Compound, Space group, Theory, Result
Cu9Zn2Ge, P4/mmm, r2SCAN meta-GGA, modulus of rigidity 50.5 GPa; Young's modulus 136 GPa; negative ratio of transverse to axial strain 0.35; mass density 8.90 g/cm^3; bulk modulus of elasticity 148 GPa; A^U 2.0
Sr4BiNTe, "I4mm, tetragonal", r²SCAN+rVV10, mean Sr Bader volume 20.7 Å^3; mean Bi Bader volume 60.8 Å^3; mean N Bader volume 20.6 Å^3; mean Te Bader volume 55.4 Å^3